Computed values

When Tl2PdAs2Se6 (space group P-3, #147) is calculated with r2SCAN+rVV10, the magnetization M is 0.0 Bohr magnetons per atom.
We ran r²SCAN on the ytterbium palladium hydride YbPdH3 (space group Pm-3m, #221) and found that its magnetization M is 0.0 Bohr magnetons per atom.
We ran r2SCAN+rVV10 on the sodium barium telluride Na4BaTe2 (space group Pm, #6) and found that its magnetization M is 0.0 Bohr magnetons per atom.
When BaSr3Pt2 (space group R3m) is calculated with PBEsol, the magnetization M is 0.0 Bohr magnetons per atom.
We ran rev-vdW-DF2 on WSeS (space group P-6m2) and found that its magnetization M is 0.0 Bohr magnetons per atom.
We ran r²SCAN on intermetallic KNa (space group P63/mmc, #194) and found that its magnetization M is 0.0 Bohr magnetons per atom.
When the sodium yttrium indium oxide Na3YIn2O6 (space group C2/m, #12) is calculated with HSE06, the magnetization M is 0.0 Bohr magnetons per atom.
We ran r²SCAN on Ta2WCN2 (space group Pm, #6) and found that its magnetization M is 0.0 Bohr magnetons per atom.